r2SCAN on HSE06 geometries predicts that the Sc_Hf-Mg_Hf complex in monoclinic HfO2 (charge 0, spin 1/2, about C1 symmetry, nucleus: Sc with 7 O at 2.10 to 2.28 Å, part of the defect, 2.28 Å from the atom with the most spin) has a N↑ − N↓ in the atom's Voronoi cell of -0.005 electrons. r2SCAN+rVV10 gives Ba:Hf0.75Zr0.25O2 in the antipolar Pbca phase, 3.12 cation% Ba, with compensating V_O on 1.56% of O sites (unstressed, disorder represented by a single Hf23Zr8BaO63 quasirandom cell) a volume/cation of 33.46 Å3.